amorphous InGaZnO₄ surface at a coverage of 6.9 OH per nm², surface Ga atom (bonded to 4 O, and to N of the adsorbate; 0.8 Å below the adsorbate-free surface's top heavy atom) beside reacted Sn(NMe2)4 (turned into C8H25N4Sn (with H from the slab, on Ga and O)), surface coverage 0.86 nm⁻² / PBEsol ΔSCF on r²SCAN+rVV10 geometries (remark: its lab check passed, but had no case like this; one small patch, and a learned potential made the glass; the surface is metastable, as it has a lower form; other products may be lower) / Ga 2p3/2 binding energy shift relative to the substrate peak: 0.35 eV